Calculated properties

amorphous Ta2O5 with 4.7 OH per nm², reaction [C4H9S]* + Ru(tmm)(CO)3 → [C4H9S]Ru(tmm)(CO)2* + CO (Ru(tmm)(CO)3 = tricarbonyl(trimethylenemethane)ruthenium) at a full inhibitor layer of butanethiol (bound by BuSH + OH* → C4H9S* + H2O; 3.1 per nm²), 1.27 nm² cell
functional: optB88-vdW//r2SCAN+rVV10
remark: not checked against measurements; an unconfirmed saddle; one patch of a glass that a learned potential made; the slab has a lower form
saddle-point energy relative to the isolated reactants: 1.02 eV
barrier height measured from the adsorbed state: 1.87 eV

free-standing GeO2(110) thin film (rutile, P42/mnm, 4 cation layers), 2 by 1 cell, each surface having taken up 5 H2O for every 36 Å²
functional: r2SCAN+rVV10
remark: not checked against measurements
layer-averaged cation Bader charge (cation layer 1 from the surface, mean of top and bottom): 2.58 e
layer-averaged cation Bader charge (cation layer 2 from the surface, mean of top and bottom): 2.59 e

bare Mo(110) slab, reaction MoO2Cl2 → MoO2Cl* + Cl* at a full inhibitor layer of hexafluoroacetylacetone (enol) (bound by Hhfac → C5HO2F6* + ½ H2; 2.6 per nm²), less one molecule per cell,, simulation cell cross-section 1.54 nm²
functional: r2SCAN+rVV10
remark: not checked against measurements
saddle-point energy relative to the isolated reactants: -3.87 eV
barrier height measured from the adsorbed state: 0.11 eV
adsorbed-product state energy with respect to the isolated reactants: -4.10 eV

gas-phase dissociative ionization e⁻ + SnMe3(OSiMe3) → SnMe3⁺ + OSiMe3 + 2 e⁻
functional: ωB97M-V//ωB97X-D3(BJ)
remark: not checked against measurements
0 K thermochemical limit for the reaction: 10.64 eV

gaseous Ru(CO)3, name: tricarbonylruthenium
functional: binary-encounter-Bethe (BEB) theory on Hartree-Fock orbitals with an ωB97M-V threshold
remark: not checked against measurements; Hartree-Fock's electronic state may differ from DFT's
8 eV total electron ionisation (EI) cross-section: 0.0110 Å²
10 eV total electron ionisation (EI) cross-section: 0.400 Å²
12 eV total electron ionisation (EI) cross-section: 1.12 Å²
15 eV total electron ionisation (EI) cross-section: 2.24 Å²
20 eV total electron ionisation (EI) cross-section: 4.27 Å²
30 eV total electron ionisation (EI) cross-section: 8.25 Å²

interstitial H2 in an amorphous In–Ga–Zn oxide with atomic ratio In:Ga:Zn = 1:1:4, averaged over sites lining the voids
functional: HSE06
remark: a learned potential made the glass; not checked against measurements
lowest activation energy E_a for single-step conversion of H2 to an M–H/OH pair at net charge 0: 0.40 eV
lowest E_m (single H2 hop, q = 0): 0.87 eV

bare W(110) slab, reaction HfCp(NMe2)3 → C11H22HfN3* + H* (by C-H scission; HfCp(NMe2)3 = (cyclopentadienyl)tris(dimethylamido)hafnium) at a full inhibitor layer of diethyl sulfide (bound by Et2S → C2H5S* + C2H5*; 2.7 per nm²), less one molecule per cell,, simulation cell cross-section 1.48 nm²
functional: optB88-vdW//r2SCAN+rVV10
remark: not checked against measurements; an unconfirmed saddle; the inhibitors move aside, over an unknown barrier
saddle-point energy relative to the isolated reactants: -0.81 eV
barrier height measured from the adsorbed state: 0.38 eV
ΔE_TS, inhibited minus uninhibited surface, each at its best site: 1.71 eV

gaseous MoMe(CO)2⁺, triplet, cation of: dicarbonyl(methyl)molybdenum
functional: B2GP-PLYP-D3(BJ)//ωB97X-D3(BJ)
remark: the singlet is spin-contaminated, so the true gap is probably about twice this
singlet–triplet electronic energy gap (E_S − E_T): 0.29 eV

bare GaAs(110), surface Ga atom (bonded to 3 As, and to Cl of the adsorbate; 0.2 Å below the adsorbate-free surface's top heavy atom) beside reacted SiH2Cl2 (split into ClH2Si (on As) and Cl (on Ga)), coverage 0.74 per nm²
functional: r2SCAN ΔSCF on r2SCAN+rVV10 geometries
remark: its lab check passed, but had no case like this; its calibration, in a metal, may not carry over; other products may be lower
Ga 2p3/2 XPS binding energy referred to the vacuum level of the surface before adsorption and calibrated to a single measured peak: 1121.98 eV

dried amorphous SiO2 surface with strained, exposed Si and a free OH density of 1.4 nm⁻², N atom (bonded to 2 C and Si, and to Si of the surface) of intact adsorbed SiMe2(NMe2)2, 0.69 nm⁻² coverage
functional: r2SCAN+rVV10
remark: one small patch, and a learned potential made the glass; the surface is metastable, as it has a lower form
min. N-C bond distance: 1.50 Å
largest bonded N–C distance: 1.51 Å
interatomic distance between bonded N and Si atoms: 1.87 Å
length of the N-Si bond to the substrate: 1.95 Å
vertical position with respect to the top non-H surface atom prior to adsorption: 0.4 Å

freestanding (100)-oriented Hf0.5Zr0.5O2 thin film 6 cation layers thick, cut from the ferroelectric orthorhombic Pca2_1 phase, P_s along c, interleaved Hf and Zr atomic layers, double-sided NH3 adsorption, 2 per side per 26 Å² cell
functional: HSE06 on r2SCAN+rVV10 geometries
remark: not checked against measurements; sensitive to the arrangement of H; the k-mesh can miss a band edge
surface ionization energy at the positive end of the polarization: 4.20 eV
IP (P⁻ surface): 4.92 eV

Fe adatom on free-standing graphene with a H-passivated six-atom pore (one ring missing), one H on each of the 6 rim atoms
functional: HSE06+rVV10 on r2SCAN+rVV10 geometries
remark: the same calculation in r2SCAN+rVV10 missed its lab check
binding energy at the global-minimum site with respect to the free atom, positive if bound: 0.55 eV
relative energy of the deepest site (zero: adatom on pristine sheet): -0.41 eV

gas-phase reaction e + SnCl2 → SnCl + Cl⁺ + 2e
functional: r2SCAN-D4//ωB97X-D3(BJ)
remark: not checked against measurements
0 K thermochemical limit for the reaction: 17.00 eV

surface reaction CHCHC_ads → CHC_ads + CH_ads over Ru(10-15)
functional: rev-vdW-DF2
remark: this method missed its lab check
energy barrier for the surface reaction from the adsorbed initial state: 1.29 eV

diffusion of the Rh self-interstitial along the coincidence interface of RhAl(110) with O-terminated α-quartz SiO2(0001), 10:6 heterointerface supercell, azimuthal angle 0°, misfit strain of 0.9% and -1.1% accommodated in SiO2
functional: PBEsol
remark: the same calculation in r2SCAN missed its lab check; an idealized interface; metastable, as the host can rebuild around the defect
migration activation energy E_a,m parallel to [001]: 3.37 eV

native copper oxide modeled as Cu2O(100) with 5.6 bridging OH nm⁻², reaction BuPO3H2 → O2P(OH)Bu* + H* (by O-H scission; BuPO3H2 = butylphosphonic acid), simulation cell cross-section 1.43 nm²
functional: r2SCAN+rVV10
Bader charge of the reacting Cu atom at the transition state: 0.52 e
Bader charge of the reacting H atom at the transition state: 0.66 e

the (111)[1-10] symmetric tilt grain boundary in rutile SnO2
functional: r2SCAN
remark: from thin grains and few k-points, so it can be tenths of an eV off
position of the highest occupied level relative to the bulk valence band edge: -0.02 eV
energy of the lowest empty state relative to the bulk conduction-band edge: -0.09 eV

elementary step SiH3SiH2SiH2* → SiH3SiH2* + SiH2* on Si-terminated IrSi(011) (b < a < c setting)
functional: optB88-vdW//rev-vdW-DF2
remark: not checked against measurements; an adsorbate has partly split
reaction energy at infinite separation of the adsorbed species: -1.06 eV

the gas-phase dissociation SiBr3I → SiBr2I + Br
functional: ωB97M-V//ωB97X-D3(BJ)
remark: not checked against measurements
bond dissociation energy D_0: 3.69 eV

Si(001)-(2×1) with SB steps having rebonded edges and Cl passivation away from the reaction site, reaction H* + H* → H2(g) (recombinative desorption) at two neighbouring rebonded atoms at a step's foot (Ge-H and Ge-H), periodic surface cell, 4.73 nm²
functional: rev-vdW-DF2//r2SCAN+rVV10
remark: not checked against measurements; a state with two lone dangling bonds may have a lower, spin-polarized form
reaction energy with products at infinite separation: 1.51 eV

interstitial S inside the layer in free-standing monolayer 1T-PtS2
functional: HSE06
remark: a further charge may be stable
preferred charge state when the Fermi level lies at the middle of the band gap: 0.00 e
upper limit of the stable charge-state range: 1 e
lower limit of the stable charge-state range: -1 e

gaseous GaMe2(StBu), name: (tert-butanethiolato)dimethylgallium
functional: binary-encounter-Bethe (BEB) theory on Hartree-Fock orbitals with an ωB97M-V threshold
remark: not checked against measurements
70 eV total electron ionisation (EI) cross-section: 23.1 Å²
100 eV total electron ionisation (EI) cross-section: 22.3 Å²
200 eV total electron ionisation (EI) cross-section: 17.6 Å²
500 eV total electron ionisation (EI) cross-section: 10.4 Å²
1000 eV total electron ionisation (EI) cross-section: 6.35 Å²

β-silicon nitride in P6_3/m, pair made of substitutional C on the Si site and an O interstitial defect (C_Si–O_i), charge -1, spin 1/2, about C1 symmetry, nucleus: N with 2 Si at 1.71 Å, with the most spin
functional: r2SCAN on HSE06 geometries
remark: this charge is never the stable one
C_Q(¹⁴N): 5.08 MHz
atomic spin population (Voronoi partitioning): 0.752 electrons

amorphous InGaZnO_x (In/Ga/Zn molar ratio 10/1/1), O atom (bonded to 3 In; 3.08 Å from the defect) at an O vacancy (charge 0; the missing O was bonded to 3 In; nearest metals In at 1.8 Å, In at 1.8 Å, In at 3.0 Å, In at 3.2 Å and In at 3.5 Å)
functional: r2SCAN
remark: such values missed their lab check; a learned potential made the glass
¹⁷O quadrupole coupling constant (C_Q): 5.03 MHz
η_Q: 0.42

gaseous SiMe2(iBu)⁻, singlet, anion of: isobutyldimethylsilicon
functional: ωB97X-D3(BJ)
charge on the Si atom from Hirshfeld population analysis (HPA): -0.14 e
q_Hirshfeld per Me ligand: -0.26 e
Hirshfeld charge on the isobutyl ligand: -0.33 e

an isolated pair of neutral Be and Cu atoms, lowest electronic state found, head-on collision, by centre-of-mass energy
functional: scalar-relativistic LDA
remark: not checked against measurements
apsis of the collision at 1000 eV: 0.2943 Å
apsis of the collision at 3000 eV: 0.1791 Å

hydrogen-covered silicon (001)-2×1 surface with its in-plane lattice parameter changed by +3.0%, neutral In atom on Si's site, periodic surface cell, 2.51 nm²
functional: r2SCAN+rVV10
remark: this method missed its lab check
segregation energy from layer 9 to layer 6, negative if favorable: -0.02 eV
segregation energy from the ninth atomic layer to the top atomic layer, with that site's H gone to the gas as ½ H2 (negative if favourable): -0.50 eV

cubic Al2Y in Fd-3m, Y-rich by 0.2 at.%
functional: PBEsol + transition-state theory with r2SCAN vibrations
remark: the same calculation in r2SCAN missed its lab check on diffusion in compounds; a lower path may exist
Arrhenius activation energy of the Y net-transport diffusion coefficient (not the tracer one) at 300 °C: 1.95 eV
log10 of the mass-transport (non-tracer) diffusion coefficient of Y in cm²/s at 100 °C: -31.2
log10 of the mass-transport (non-tracer) diffusion coefficient of Y in cm²/s at 300 °C: -22.0
log10 of the mass-transport (non-tracer) diffusion coefficient of Y in cm²/s at 400 °C: -19.4

MeCHO adsorbed on hydroxylated anatase TiO2(001), with 4.7 terminal OH per nm², coverage 0.78 per nm², reacted: C2H5O2 (with OH from the surface, on Ti)
functional: r2SCAN+rVV10
remark: not checked against measurements; the real surface's reconstruction is left out; other products may be lower
reactive chemisorption energy, gas-phase reference (negative = exothermic): -0.92 eV

NH2-covered N/Ti-terminated TiN(100), cell cross-section 1.07 nm^2
functional: r2SCAN+rVV10//rev-vdW-DF2
remark: not checked against measurements
integral formation energy per adsorbate at 0.9 nm⁻², NH3(g)/H2(g) references: -0.47 eV
integral formation energy per adsorbate at 3.7 nm⁻², NH3(g)/H2(g) references: -0.52 eV
integral formation energy per adsorbate at 5.6 nm⁻², NH3(g)/H2(g) references: -0.53 eV
integral formation energy per adsorbate at 7.5 nm⁻², NH3(g)/H2(g) references: -0.52 eV
integral formation energy per adsorbate at 9.3 nm⁻², NH3(g)/H2(g) references: -0.49 eV
integral formation energy per adsorbate at 11.2 nm⁻², NH3(g)/H2(g) references: -0.46 eV

H atom elimination from LaH2(OH) upon gas-phase electron capture to leave the LaH(OH)⁻ anion
functional: PBE0-D3(BJ)//ωB97X-D3(BJ)
remark: not checked against measurements
0 K thermochemical limit for the reaction: 2.14 eV

transition state of the gas-phase reaction Si(CH3)3(NHSi(CH3)3) + Si(NH2)4 → Si(CH3)3(NHSi(NH2)3) + Si(CH3)3(NH2), singlet path; second reactant: a molecular model of an amino group; surface modeled: silicon nitride
functional: ωB97X-D3(BJ)
magnitude of ν_imag: 354 cm^-1
q_Hirshfeld (first reactant fragment): 0.18 e